Calculations on Bi2SbTe (No. 166) with PBEsol with spin–orbit coupling yield a phonon-limited resistivity at 300 K of 21.0 μΩ cm.
Calculations on CB electrons in CaBaGeS4 (No. 11) with r2SCAN with spin–orbit coupling yield a highest power factor over relaxation time (300 K) of 9.6 ×10¹⁰ W/(m K² s), a highest power factor over relaxation time (600 K) of 24 ×10¹⁰ W/(m K² s) and a highest power factor over relaxation time (900 K) of 33 ×10¹⁰ W/(m K² s).
With r2SCAN+rVV10, we obtain for γ-palladium dichloride a rms displacement at 298 K (Pd, a) of 0.125 Å, a rms displacement at 298 K (Pd, b) of 0.122 Å, a rms displacement at 298 K (Pd, c) of 0.084 Å, a rms displacement at 298 K (Cl, a) of 0.130 Å, a rms displacement at 298 K (Cl, b) of 0.163 Å and a rms displacement at 298 K (Cl, c) of 0.106 Å.
Calculations on Ba3In2O5Te (P4/mmm) with r2SCAN meta-GGA (remark: has imaginary modes; may be too low, without LO-TO splitting) yield a highest phonon frequency of 721 cm-1.
Calculations on C6H6CaCl2N2O (No. 7) with r2SCAN meta-GGA yield a powder d of 0.66 pm/V, a largest d with pump and harmonic polarised alike of 1.53 pm/V and a Miller ratio of 0.148 pm/V.
Calculations on Hf 4f7/2 core-level photoemission in ordered Hf0.5Zr0.5O2 (No. 2) with HSE06 hybrid DFT yield a binding energy from the valence band top of 13.60 eV.
Calculations on ordered Hg0.5Zn0.5Te (No. 33) (at 300 K) with r2SCAN+rVV10 yield a lattice thermal conductivity within one 100 nm grain (a) of 0.52 W/(m K), a lattice thermal conductivity within one 100 nm grain (b) of 0.59 W/(m K) and a lattice thermal conductivity within one 100 nm grain (c) of 0.60 W/(m K).
Calculations on InMg2BiO6 (No. 146) (at 300 K) with r2SCAN meta-GGA yield a lattice thermal conductivity of 11 W/(m K), an isotopically pure lattice thermal conductivity of 11 W/(m K), a lattice thermal conductivity in 100 nm grains of 5.6 W/(m K), a lattice thermal diffusivity of 4.0 mm²/s, an isochoric heat capacity of 2.72 MJ/(m³ K) and a heat capacity weighted anharmonic linewidth percent of frequency of 1.3.
In the lab, AlLiSiO4 (eucryptite) shows a size of the birefringence of 0.014 (at 589 nm). In the lab, AlLiSiO4 (α-eucryptite) shows a refractive index of 1.572 (single crystal, at 589 nm, single value). With HSE06 hybrid DFT, we obtain for gamma-eucryptite (AlLiSiO4) (No. 7) an electronic permittivity of 2.41, a refractive index of 1.55, a birefringence of 0.009, a reflectance below the gap of 0.047 and an electronic polarisability of 6.15 Å³ per formula unit.
With r2SCAN+rVV10, we obtain for Cu2CdSnTe2S2 (Fmm2) (at 300 K) a lattice thermal conductivity of 3.5 W/(m K), an isotopically pure lattice thermal conductivity of 3.5 W/(m K), a lattice thermal conductivity in 100 nm grains of 1.9 W/(m K), a lattice thermal diffusivity of 2.2 mm²/s, an isochoric heat capacity of 1.57 MJ/(m³ K) and a heat capacity weighted anharmonic linewidth percent of frequency of 2.7.
Calculations on KVS2O8 (No. 12) with r2SCAN+U (remark: without LO-TO splitting) yield a top optical phonon of 1292 cm-1.
Calculations on NiGeSe3 (No. 12) with r2SCAN+rVV10 yield a rms displacement at 298 K (Se, a) of 0.150 Å, a rms displacement at 298 K (Se, b) of 0.093 Å and a rms displacement at 298 K (Se, c) of 0.124 Å.